Calculated properties

Cs$_3$CuMgSF$_4$ [P2$_1$/m, #11] / DFT (r2SCAN) / shear elastic modulus: 7 GPa / Young's modulus E: 18 GPa
NdTiSbO$_6$ [P$\bar{1}$, #2] / DFT (r2SCAN) / shear elastic modulus: 55 GPa / Young's modulus E: 144 GPa
Ni$_3$SnGe$_2$ [Immm, #71] / DFT (r2SCAN) / shear elastic modulus: 71 GPa / Young's modulus E: 183 GPa
CuAlTe$_2$ (copper aluminum telluride) [Pmc2$_1$, #26] / r2SCAN+rVV10 / shear elastic modulus: 26 GPa / Young's modulus E: 69 GPa
BaNi$_3$O$_7$ [R$\bar{3}$, #148] / r2SCAN+U / shear elastic modulus: 42 GPa / Young's modulus E: 110 GPa
Bi$_2$Mg$_4$Al$_8$Te$_{13}$ [I$\bar{4}$, #82] / r2SCAN+rVV10 / shear elastic modulus: 18 GPa / Young's modulus E: 44 GPa
TiTa$_2$N$_4$ [R$\bar{3}$m, #166] / DFT (r2SCAN) / shear elastic modulus: 196 GPa / Young's modulus E: 489 GPa
TlGaI$_4$ [P2$_1$/c, #14] / r2SCAN+rVV10 / shear elastic modulus: 5 GPa / Young's modulus E: 13 GPa